Q: What does r2SCAN + one-dimensional multiphonon theory with HSE06 coupling give for the F_O–S_O pair in α-quartz SiO2 (space group P3_221) (net spin 1 μB at charge 0 and 0 μB at charge -1, in a metastable form at charge 0) (remark: it has rearranged away from the named sites; one charge is never the lowest (negative U); one vibration describes it poorly; such values missed their lab check badly, and real capture can be far faster)?
A: The direct multiphonon electron capture cross-section at 300 K, charge state 0 is 3.8e-14 cm².